{"compound": "Cd2HgMg2Te5", "space_group": "R3m", "system": "-2.4% biaxial strain in the (0001) plane", "method": "PET-OMat-S (machine-learned potential)", "remark": "without LO-TO splitting", "highest-frequency Γ mode without LO–TO splitting [cm-1]": 269}
{"compound": "Br6K2RbSc", "space_group": "R3", "method": "r2SCAN", "lowest optical-branch frequency at the BZ center (negative for an imaginary mode) [cm-1]": 38.79, "mean electronic dielectric constant ε∞": 2.692, "mean long-wavelength refractive index": 1.641, "refractive index difference ne − no": -0.001}
{"compound": "BaF10La2Sr", "space_group": "C2", "method": "r2SCAN", "maximum phonon frequency at Γ (simulation cell) [cm-1]": 422.6}
{"compound": "MgPbSe2Te2Zn2", "space_group": "Cm", "method": "PBEsol", "K0 [GPa]": 47}
{"compound": "GeSeSnTe", "space_group": "P4mm", "method": "PBEsol", "K0 [GPa]": 45}
{"compound": "BaIrSiO6", "space_group": "P312", "system": "+2% uniaxial strain along [11-20], other dimensions held", "method": "r2SCAN", "lowest optical-branch frequency at the BZ center (negative for an imaginary mode) [cm-1]": 84.96}
{"compound": "InGa2AlSb2As2", "space_group": "Cm", "system": "-3% uniaxial strain along [001], other dimensions held", "method": "HSE06", "remark": "without LO-TO splitting", "highest-frequency Γ mode without LO–TO splitting [cm-1]": 359}
{"compound": "Br3F2HI3Sc3", "space_group": "Cm", "method": "SevenNet-l3i5+D3(BJ) (machine-learned potential)", "enthalpy of formation [eV atom⁻¹]": -2.02}
{"compound": "Mg3Rh2Au", "space_group": "Cmmm", "method": "PET-OMat-S (machine-learned potential)", "mean atomic volume [A^3/atom]": 15.9}
{"compound": "AlCTi3", "space_group": "Pm-3m", "system": "-1.2% biaxial strain in the (001) plane", "method": "HSE06", "lowest optical-branch frequency at the BZ center (negative for an imaginary mode) [cm-1]": 217.4}
{"compound": "MgO5Zn4", "space_group": "R-3m", "method": "SevenNet-0 (machine-learned potential)", "lowest optical-branch frequency at the BZ center (negative for an imaginary mode) [cm-1]": 67.97}
{"compound": "CdHgS4Zn2", "space_group": "I-42m", "method": "r2SCAN", "density ρ [g cm⁻³]": 5.293, "average distance from each atom to its closest neighbor [Å]": 2.399, "lattice parameter a [Å]": 5.595, "unit cell dimension c [Å]": 11.46, "⟨dNN⟩ (Cd site, 4-fold coordination) [Å]": 2.529}
{"compound": "CdInPS", "space_group": "R3m", "system": "-2.4% uniaxial strain along [0001]", "method": "PBEsol0", "calculated direct gap Eg,dir [eV]": 2.182}
{"compound": "Al2AsSb", "space_group": "P3m1", "system": "-0.5% biaxial strain in the (0001) plane", "method": "LDA+SOC", "mean atomic volume [A^3/atom]": 25.3}
{"compound": "ZrPd2Zn", "space_group": "I4/mmm", "method": "r2SCAN", "basal-plane ρλ [10⁻¹⁶ Ω m²]": 42.51, "ρ0 × λ (∥ c) [10⁻¹⁶ Ω m²]": 28.92}
{"compound": "Al3GaN3P", "space_group": "Cm", "method": "r2SCAN", "electron effective mass [m_0]": 0.28}